r2SCANh predicts that tetragonal ordered ZnTe<sub>0.2</sub>Se<sub>0.8</sub> (I-4) has a net magnetic moment μ of 0.00 μB/atom. RPBE gives the (0001) surface of mitrofanovite Pt3Te4 (R-3m) an E<sub>ads</sub>(O) from RPBE of 2.07 eV. DFT (r2SCAN) predicts that tetragonal rubidium barium bismuth oxide (RbBa<sub>2</sub>Bi<sub>2</sub>O<sub>7</sub>) (I4mm) has a formation energy per atom of -1.89 eV per atom. DFT (r2SCAN) gives rhombohedral magnesium hafnium oxide (MgHfO<sub>3</sub>) (R3c) a ρ of 7.33 g/cm^3, an energy relative to competing phases of 32 meV per atom and an atomization energy per atom of 6.76 eV per atom. DFT (r2SCAN) predicts that tetragonal lithium gadolinium chloride (LiGdCl<sub>4</sub>) (I4<sub>1</sub>/a) has a ρ of 3.68 g/cm^3, an energy relative to competing phases of 1 meV per atom and an atomization energy per atom of 4.22 eV per atom. PBEsol with the coupling to phonons gives monoclinic titanium niobium carbide (TiNb<sub>5</sub>C<sub>5</sub>) (C2/m) a γ of 12.12 mJ/(mol K²). hybrid DFT (HSE06) predicts that triclinic samarium gold oxide (Sm<sub>3</sub>AuO<sub>6</sub>) (P-1) has a ρ of 8.57 g/cm^3 and an energy relative to competing phases of -11 meV per atom. strained cells' stresses (r2SCAN) predicts that tetragonal CuGaGeTe<sub>4</sub> (I-4) has a longitudinal modulus used as AMSET input of 67 GPa. G0W0@r2SCAN gives Sc3GaO6 (R-3) a hole Fermi-surface complexity factor from one-shot GW of 5.0, a G₀W₀ quasiparticle hole mass in the direction of smallest mass of 3.74 mₑ, a G0W0 hole effective mass along the heaviest direction of 7.30 mₑ, an assured Fermi surface complexity factor for holes from G0W0 of 5.0 and an assured hole density-of-states effective mass (G0W0) of 9.84 mₑ. r2SCAN, quasi-harmonic to first order gives HfZr4N4 (I4/m) an average linear CTE at room temperature (r2SCAN) of 6.3 10⁻⁶/K, an average linear thermal expansion coefficient from 300 to 1000 K calculated with r2SCAN of 7.3 10⁻⁶/K, a r2SCAN Grüneisen parameter γ at room temperature of 1.61 and an α<sub>V</sub> B<sub>T</sub> (300 K, r²SCAN) of 4.10 MPa/K. r2SCAN+U predicts that triclinic nickel vanadium oxide (NiVO<sub>3</sub>) (P-1) has a formation energy per atom of -1.98 eV per atom. DFT-LDA gives A15 Nb<sub>3</sub>Al (Pm-3n) a shear modulus G of 38 GPa and a Young modulus of 106 GPa. DFT (r2SCAN) gives AgZn2GaSe4 (I-42m) a formation energy per atom of -0.69 eV per atom. r2SCAN+rVV10 gives orthorhombic HgGeS (Pmmn) a visible light transmittance of a film 10 nm thick of 15 %, a plasmonic quality factor −ε<sub>1</sub>/ε<sub>2</sub> at 633 nm of 0.00, a 633 nm reflectivity of 51 %, a reflectance difference between polarizations at 633 nm of 10 points and an a* − b* of 0.4. Boltzmann equation in r2SCAN gives monoclinic double perovskite Sr<sub>2</sub>CaMoO<sub>6</sub> an off-diagonal fraction κ<sub>OD</sub>/κ<sub>L</sub> at room temperature (BTE, r2SCAN) of 19.32 %, a r2SCAN anisotropy ratio (max/min) of the lattice thermal conductivity κ<sub>L</sub> at room temperature of 1.21, a lattice thermal conductivity along the least conductive direction at room temperature (r2SCAN) of 2.16 W m⁻¹ K⁻¹, an average frequency-normalised phonon broadening at room temperature at the r2SCAN level of 3.8 % and a Tr(κ<sub>L</sub>)/3 at room temperature from DFT (r2SCAN) and the Boltzmann transport equation of 2.32 W m⁻¹ K⁻¹. DFT (r2SCAN) gives the (10-12) surface of AlHf4N3 (P63/mmc) an electron work function of 3.26 eV. r2SCAN+rVV10 gives orthorhombic In<sub>2</sub>GeS (Cmcm) a formation energy per atom of -0.28 eV per atom. r2SCAN+U predicts that orthorhombic cesium nickel iron fluoride (CsNiFeF<sub>6</sub>) (Imma) has a shear modulus G of 33 GPa and a Young modulus of 84 GPa. r2SCANh predicts that Hg2GeSiP4 (I-4) has a high-frequency dielectric constant ε<sub>∞</sub> of 11.83, a wavenumber of the lowest optical phonon at the Γ point of 44 cm^-1 and an ω<sub>max</sub>(Γ) with LO–TO splitting of 483 cm^-1. r2SCAN+U gives monoclinic ZnVO(SeO<sub>3</sub>)<sub>2</sub> (P2<sub>1</sub>/c) a shear modulus G of 25 GPa and a Young modulus of 62 GPa. DFT (r2SCAN) gives SrMg5Si2 (Immm) a ρ<sub>ph</sub>(300 K) along the best-conducting direction (r2SCAN, SOC-corrected where applicable) of 40.38 μΩ cm. HSEsol gives orthorhombic magnesium mercury selenide (Mg<sub>2</sub>HgSe<sub>3</sub>) (Cmc2<sub>1</sub>) a calculated smallest valence-to-conduction band separation at the same k-point of 2.28 eV, a calculated E<sub>g</sub> (with SOC) of 2.16 eV, a ρ of 5.05 g/cm^3 and an energy relative to competing phases of 25 meV per atom. strained cells' stresses (r2SCAN+rVV10) gives Li2HgSnTe4 (I-42m, No. 121) a longitudinal modulus used as AMSET input of 43 GPa. r2SCAN+rVV10 predicts that a tetragonal AgInGeSe<sub>4</sub>(114) slab (I-4) has a surface energy per unit area of 0.62 J m-2. derived from displacements and Berry phases for the dielectric response (r2SCAN+U) predicts that LiMnVF6 (P321) has an average frequency ω<sub>avg</sub> of the polar lattice vibrations of 211 cm^-1. DFT (r2SCAN) gives monoclinic titanium vanadium carbide (Ti<sub>2</sub>V<sub>3</sub>C<sub>4</sub>) (C2/m) a visible light transmittance of a film 10 nm thick of 25 %, a 633 nm reflectivity of 53 % and an a* − b* of -2.7. G0W0@r2SCAN (with r2SCAN's spin-orbit coupling added) predicts that beta-TaON (P2<sub>1</sub>/c) has a calculated E<sub>g</sub>^dir (G0W0+SOC) of 3.24 eV and a calculated direct QP gap minus fundamental QP gap (G_0W_0, SOC included) of 0.18 eV. hybrid DFT (HSE06) predicts that orthorhombic cesium manganese sulfide (Cs<sub>2</sub>MnS<sub>2</sub>) (Ibam) has a calculated smallest valence-to-conduction band separation at the same k-point of 3.61 eV. In experiments on CdS (P63mc), the thermal conductivity is 15.9 W/(m K) (hexagonal, single crystal, 298 K). Boltzmann equation in the hybrid HSE06 predicts that wurtzite CdS (P6<sub>3</sub>mc) (temperature: 300) has a HSE06-BTE ⟨κ<sub>l</sub>⟩ at room temperature of 16.70 W m⁻¹ K⁻¹, a lowest directional lattice thermal conductivity at room temperature from the Boltzmann transport equation with HSE06 of 16.17 W m⁻¹ K⁻¹, a κ<sub>L</sub>,max/κ<sub>L</sub>,min at room temperature (HSE06, BTE) of 1.10, a mean relative phonon linewidth at room temperature (BTE, HSE06) of 0.67 % and a HSE06 BTE fraction of phonon thermal conductivity arising from intermode tunneling at room temperature of 0.22 %. Meep, on r2SCAN+rVV10 gives Cs2Ag2F5 (P4/mmm) a wire-grid polarizer extinction ratio at 193 nm of 3.6 dB and a WGP transmission T (λ = 193 nm) of 68 %. DFT (r2SCAN) predicts that orthorhombic niobium boride (Nb<sub>3</sub>B<sub>4</sub>) (Immm) has a formation energy per atom of -0.84 eV per atom. DFT (r2SCAN) gives tetragonal hafnium nitride (Hf<sub>4</sub>N<sub>3</sub>) (I4/mmm) a mean atomic volume of 13.2 A^3/atom.